First-principles data

- yttrium silver tin telluride YAgSnTe$_{3}$ (space group P2$_{1}$/m, No. 11), (110) surface plane, 7.6 Å film: HISS+SOC computed smallest valence-to-conduction band gap at the same k-point 1.639 eV
- KPtO$_{6}$I (space group P312, No. 149), (11-20) surface plane, 5.2 Å film: r2SCAN meta-GGA surface energy γ 0.9 J/m²
- Cs$_{2}$K$_{2}$Na$_{4}$Te$_{3}$Se (space group Pm, No. 6): DFT (PBEsol) volume per atom 35 Å³ per atom
- A15 V$_{3}$Au, substitutional platinum impurity at the gold site, 1 in 8: r2SCAN meta-GGA (remark: doubtful: the cells may be in different spin or electronic states, so their differences needn't come from the stated change) electronic density of states near the Fermi level (within about 0.4 eV) 1.049 states/eV per atom, total spin moment per cell 14.08 μB
- CsCl-type ThSe, (110) surface plane, 20.4 Å film: TASK electronic density of states near the Fermi level (within about 0.2 eV) 0.569 states/eV per atom
- calcium yttrium rhodium germanide CaYRh$_{4}$Ge$_{4}$ (space group P4/mmm, No. 123), substitutional zirconium impurity at the yttrium site, 1 in 4: DFT (PBEsol) electronic density of states near the Fermi level (within about 0.4 eV) 0.422 states/eV per atom
- ordered Mg$_{0.8}$Zn$_{0.2}$In (space group P4/mmm, No. 123), (101) surface plane, 6.3 Å film: DFT (PBEsol) ⟨d$_{NN}$⟩ 2.984 angstrom, film thickness (nucleus to nucleus) 7.019 angstrom, minimum nearest-neighbour distance 2.621 angstrom
- Ta-Nb-Rh compound Ta$_{2}$Nb$_{5}$Rh (space group I4/mmm, No. 139), neutral tantalum vacancy defect, 32-atom cell: DFT (PBEsol) electronic density of states near the Fermi level (within about 0.4 eV) 0.913 states/eV per atom
- titanium gallium carbide Ti$_{6}$Ga$_{2}$C (space group Fm-3m, No. 225): mBEEF net magnetization 0.4 μ_B/atom
- MgLaIrSi2 (space group I-4m2): MACE-MPA-0 (machine-learned potential) formation enthalpy -0.7 eV atom⁻¹
- HfTeSe$_{4}$ (space group P2/m, No. 10), nanosheet, 1 layer: HSE06+D3(BJ) E$_{vac}$ − E$_{VBM}$ 5.9 eV
- V-Cu compound V$_{3}$Cu (space group Pm-3n, No. 223), neutral copper vacancy defect, 32-atom cell, V-rich: DFT (PBEsol) energy of formation 2.9 eV